Computed values

When a free-standing 2D crystal of InSbSTe2 (R3m) (N = 3 layers) is calculated with r2SCAN+D3(BJ) (remark: doubtful), the electron affinity is 4.92 eV.
When a free-standing 2D crystal of BiSbSeTe2 (R3m) (1 ML) is calculated with PBE+D3(BJ) (remark: doubtful), the electron affinity is 4.65 eV.
When the (010) surface plane of GaAlS3 (C2/m) (film 5.4 angstroms in thickness) is calculated with HSE06@PBE (remark: doubtful: the cells may differ in a second way, such as a distortion that only some of them made, so their differences needn't come from the stated change), the electron affinity is 3.78 eV.
We ran r2SCAN on the (001) surface plane of InGaS3 (C2/m) (film 14.0 angstroms in thickness) and found that its electron affinity is 5.70 eV.
When a free-standing 2D crystal of MoTe2 is calculated with HSE06, the electron affinity is 3.50 eV.
We ran HSE06@PBE on a free-standing 2D crystal of W2Se3S (Cm) (1 ML) and found that its electron affinity is 3.25 eV.
We ran PBE+U on the (010) surface plane of ZrTiO4 (P21/m) (film 7.7 angstroms in thickness) and found that its electron affinity is 3.23 eV.
We ran PBE on the (001) surface plane of CsGaS2-mC16 (film 8.3 angstroms in thickness) and found that its electron affinity is 2.66 eV.
When the (001) surface of NaMgF3 (Pnma) (8.0 Å film) is calculated with LDA, the electron affinity is 2.74 eV.
We ran r2SCAN on the (11-20) surface plane of Cd2HgZn2S5 (R3m) (film 8.0 angstroms in thickness) and found that its electron affinity is 4.23 eV.
When the (001) surface plane of AgAsO2 (C2) (film 18.9 angstroms in thickness) is calculated with r2SCAN, the electron affinity is 2.70 eV.
When a free-standing 2D crystal of Bi2S2Se is calculated with PBE (remark: doubtful), the electron affinity is 5.02 eV.